[HSE06-D3(BJ)//r²SCAN+rVV10] amorphous Si3N4 with 4.3×10¹⁴ cm⁻² NH2 and 4.3×10¹⁴ cm⁻² NH, reaction EtOH → OEt* + H* (by O-H scission, opening one of the surface's Si-N bonds; EtOH = ethanol), 1.16 nm² surface unit cell (remark: r2SCAN+rVV10 missed its lab check on barriers; its edge-sharing tetrahedra may be unusually reactive; one patch of a glass that a learned potential made; the slab has a lower form): reaction barrier from the adsorbed state = 1.37 eV, apparent activation energy relative to the separated reactants = 0.49 eV